* the gas-phase protolysis B(CH3)(OH)2 + H2O → B(OH)3 + CH4: r2SCAN-D4//ωB97X-D3(BJ) enthalpy of reaction at 298 K -123.6 kJ/mol
* gas-phase reaction Hf(CH3CH(CH3)O)4 + SiH3NHSiH3 → Hf(CH3CH(CH3)O)3(N(SiH3)2) + CH3CH(CH3)OH, second reactant: a molecular model of an imide bridge; surface modeled: silicon nitride: PBE0-D3(BJ)//ωB97X-D3(BJ) (remark: not checked against measurements) enthalpy of reaction at 298 K 35.2 kJ/mol
* the gas-phase abstraction SiH(CH3)3 + F → Si(CH3)3 + HF: PBE0-D3(BJ)//ωB97X-D3(BJ) enthalpy of reaction at 298 K -174.0 kJ/mol
* the gas-phase oxidative addition Ru(CH2CHCH2)2 + HI → RuH(CH2CHCH2)2I: CCSD(T)//ωB97X-D3(BJ) (remark: the same calculation in ωB97M-V missed its lab check on transition metals' reaction enthalpies; a species has a lower, rearranged form) enthalpy of reaction at 298 K -184.8 kJ/mol
* gas-phase ligand exchange between RuH2(O)F2 and SiH4 to form RuH3(O)F and SiH3F: ωB97M-V//ωB97X-D3(BJ) (remark: not checked against measurements; a species has a lower, rearranged form) enthalpy of reaction at 298 K -157.3 kJ/mol, ΔG_rxn (100 °C, 1 bar) -162.4 kJ/mol, ΔG_rxn (200 °C, 1 bar) -163.7 kJ/mol, ΔG_rxn (300 °C, 1 bar) -164.8 kJ/mol, ΔG_rxn (400 °C, 1 bar) -166.0 kJ/mol
* gas-phase ligand exchange between RhF6 and Al(C2H5)3 to form Rh(C2H5)F5 and Al(C2H5)2F: PBE0-D3(BJ)//ωB97X-D3(BJ) (remark: not checked against measurements; a species has a lower, rearranged form; a species is a high-lying quartet, not what would really form) enthalpy of reaction at 298 K -311.4 kJ/mol
* gas-phase reaction SiF4 + CH3CH2OH → SiF3OCH2CH3 + HF: PW6B95-D3(BJ)//ωB97X-D3(BJ) enthalpy of reaction at 298 K 24.7 kJ/mol
* gas-phase ligand exchange between RuF5 and TiCl4 to form RuClF4 and TiCl3F: PBE0-D3(BJ)//ωB97X-D3(BJ) (remark: not checked against measurements) enthalpy of reaction at 298 K -85.8 kJ/mol
* gas-phase reaction Ga(CH3O)F2 + CH3OH → Ga(CH3O)2F + HF: PBE0-D3(BJ)//ωB97X-D3(BJ) enthalpy of reaction at 298 K 23.2 kJ/mol
* the gas-phase addition W((CH3)3CN)2(N(CH3)2)2 + SiH2Cl2 → W(SiH2ClNC(CH3)3)((CH3)3CN)(N(CH3)2)2Cl: r2SCAN-D4//ωB97X-D3(BJ) (remark: not checked against measurements) enthalpy of reaction at 298 K -61.8 kJ/mol
* gas-phase protolysis Ta((CH3)3CN)(N(CH3)2)3 + (CH3)3CNH2 → Ta((CH3)3CNH)((CH3)3CN)(N(CH3)2)2 + HN(CH3)2: PBE0-D3(BJ)//ωB97X-D3(BJ) (remark: the same calculation in ωB97M-V missed its lab check on transition metals' reaction enthalpies) enthalpy of reaction at 298 K -1.5 kJ/mol
* gas-phase ligand exchange between WOF4 and SiCl4 to form WOClF3 and SiCl3F: CCSD(T)//ωB97X-D3(BJ) (remark: not checked against measurements) enthalpy of reaction at 298 K -31.2 kJ/mol
* the gas-phase protolysis RuClF(CO)3 + HF → RuF2(CO)3 + HCl: ωB97M-V//ωB97X-D3(BJ) (remark: this method missed its lab check on transition metals' reaction enthalpies) enthalpy of reaction at 298 K 52.5 kJ/mol, ΔG_rxn (100 °C, 1 bar) 53.3 kJ/mol, ΔG_rxn (200 °C, 1 bar) 53.4 kJ/mol, ΔG_rxn (300 °C, 1 bar) 53.4 kJ/mol, ΔG_rxn (400 °C, 1 bar) 53.5 kJ/mol
* Al(N(CH3)2)3 + Si2H6 → Al(N(CH3)2)2(SiH3) + SiH3N(CH3)2 (silylation, gas phase): PW6B95-D3(BJ)//ωB97X-D3(BJ) (remark: not checked against measurements) enthalpy of reaction at 298 K 26.7 kJ/mol
* the gas-phase reaction HfI4 + cyclo[OSiH2OSiH2OSiH2OSiH2] → Hf(OSiH2OSiH2OSiH2OSiH2I)I3, second reactant: a molecular model of a siloxane ring of four Si; surface modeled: silica: ωB97M-V//ωB97X-D3(BJ) (remark: not checked against measurements; the new group bends back onto the metal, which a surface may not allow) enthalpy of reaction at 298 K -34.0 kJ/mol, ΔG_rxn (100 °C, 1 bar) 34.5 kJ/mol, ΔG_rxn (200 °C, 1 bar) 52.8 kJ/mol, ΔG_rxn (300 °C, 1 bar) 70.9 kJ/mol, ΔG_rxn (400 °C, 1 bar) 88.7 kJ/mol
* gas-phase ligand exchange between IrH(CO)4 and Zn(C2H5)2 to form Ir(C2H5)(CO)4 and ZnH(C2H5): PBE0-D3(BJ)//ωB97X-D3(BJ) (remark: not checked against measurements) enthalpy of reaction at 298 K 44.3 kJ/mol